DFT results

ZrPt6Ag (P4/mmm, No. 123), +2.4% biaxial strain in the (001) plane by PBEsol => electronic density of states near the Fermi level (within about 0.2 eV) 0.916 states/eV per atom, strain energy 14.05 meV per atom, mean biaxial stress (tension positive) 5.624 GPa
CoPt3Ni2Si3 (Imm2, No. 44) by PBEsol => E_form -0.26 eV atom⁻¹
La2AlSi (Amm2, No. 38) by PET-OMat-S (machine-learned potential) => V/N 27.3 Å³ per atom
Cu2HgGeSe3Te (Cm, No. 8), +3.6% uniaxial strain along [010] by PET-MAD-S 1.6 (machine-learned potential) => V/N 24.8 Å³ per atom
Tl2VSCl5 (I4mm, No. 107), +1% biaxial strain in the (001) plane by HSE12 => calculated direct band gap 2.525 eV
K2PbBr6 (I4/m, No. 87) by PBEsol+D3 => calculated electronic band gap 0.54 eV
Sr3MoO6 (C2/m), at 10 GPa by PBEsol => threshold energy for strong absorption (10 per micrometer) 2.937 eV, spectral reflectance at 589 nm 17.45 %, RI at 589 nm 2.435, extinction coefficient κ (λ = 589 nm) 0.000, RI at 193 nm 2.240, extinction coefficient κ (λ = 193 nm) 0.171
CoAg6Al (P4/mmm, No. 123), +0.75% biaxial strain in the (001) plane by TM => total magnetic moment per atom 0.00 Bohr magnetons per atom
C6H2B2Cl2O4 (P-1, No. 2) by vdW-DF2 (remark: doubtful) => harmonic average of the effective mass of holes over crystal directions 2.234 m_e
TlSbSe (Cm, No. 8) by TM (remark: doubtful: it includes the strain energy of another functional's geometry) => E_form -0.14 eV atom⁻¹
CS2 (carbon disulfide) (Cmce, No. 64), -2.4% biaxial strain in the (001) plane, other dimensions held by rVV10 => threshold energy for strong absorption (10 per micrometer) 2.810 eV, spectral reflectance at 589 nm 23.07 %, RI at 589 nm 2.849, extinction coefficient κ (λ = 589 nm) 0.000, RI at 193 nm 1.767, extinction coefficient κ (λ = 193 nm) 0.269
C14H9I (Pnma, No. 62), at 1.5 GPa by HSE06+D3(BJ) (remark: without LO-TO splitting) => highest phonon wavenumber at q = 0 (without LO–TO splitting) 3240 1/cm
Zn4NiAuGa2 (P4/mmm, No. 123) by PBEsol => V/N 14.7 Å³ per atom
TaTi2 (Fd-3m, No. 227) by rev-vdW-DF2+SOC => electronic density of states near the Fermi level (within about 0.2 eV) 1.801 states/eV per atom, maximum site-projected spin moment 0.541 Bohr magnetons, magnitude of the largest atomic orbital magnetic moment 0.027 Bohr magnetons
HfSn4S8Se2 (C2/m, No. 12) by BEEF-vdW (remark: doubtful: it includes the strain energy of another functional's geometry) => E_form -0.60 eV atom⁻¹
YZrNO2 (I2_12_12_1, No. 24), at 12 GPa by HSE06 => V/N 12.5 Å³ per atom
ordered In0.25Al0.75As0.25Sb0.75 (Pmm2, No. 25), on the lattice of InAl3PSb3 by HSE06 => calculated direct band gap 1.251 eV
Ta4VWMn2 (P4/mmm, No. 123), +2% biaxial strain in the (001) plane by PBEsol => electronic density of states near the Fermi level (within about 0.2 eV) 0.725 states/eV per atom, strain energy 15.36 meV per atom, mean biaxial stress (tension positive) 8.107 GPa
FeCr2Te4 (C2/m, No. 12) by PBEsol => total magnetic moment per atom 0.89 Bohr magnetons per atom
Pb3SnTi2O9 (Pm) by PBEsol => calculated direct band gap 2.143 eV
ordered VW0.5Mo0.5S4 (Imm2, No. 44) by MACE-MPA-0 (machine-learned potential) (remark: doubtful: it includes the strain energy of another functional's geometry) => E_form -0.83 eV atom⁻¹
RbLiHgTe2 (I-4m2, No. 119) by PET-MAD-S 1.6 (machine-learned potential) (remark: without LO-TO splitting) => highest phonon wavenumber at q = 0 (without LO–TO splitting) 254 1/cm
ordered Mg6AgAl0.5Ga0.5 (Cmmm, No. 65), -0.5% biaxial strain in the (001) plane by PET-OMat-S (machine-learned potential) => V/N 20.9 Å³ per atom
K3Tl2Br5 (I4/mmm, No. 139) by PBEsol => V/N 35.2 Å³ per atom